DFT results

At the r2SCAN+rVV10 level, a Ga atom (in C2H6Ga; bonded to 2 C, and to 2 O of the surface) of the adsorbed product of the step O-H* + GaMe3 → O-GaMe2* + CH4 on (OH + H)/Ge(100)-(2×1) (one pair per dimer, all OH on one side of the row) (coverage 0.78 per nm²) (remark: the product may have lower forms) shows a shortest Ga-C bond distance of 1.95 Å, a longest Ga-C bond distance of 1.96 Å, a min. Ga-O bond length (to surface) of 1.86 Å, a max. Ga-O bond length (adsorbate-substrate) of 2.18 Å and a Δz above the uppermost heavy atom of the adsorbate-free surface of 1.1 Å.

According to r2SCAN+rVV10, a Ga atom (bonded to 3 C, and to 3 W of the surface) of intact adsorbed GaEt3 on bare W(110) surface (coverage 0.88 per nm²) (remark: at best metastable, as a reacted form is lower) has a shortest Ga-C bond distance of 2.01 Å, a longest Ga-C bond distance of 2.03 Å, a min. Ga-W bond length (to surface) of 2.69 Å, a max. Ga-W bond length (adsorbate-substrate) of 2.74 Å and a Δz above the uppermost heavy atom of the adsorbate-free surface of 2.2 Å.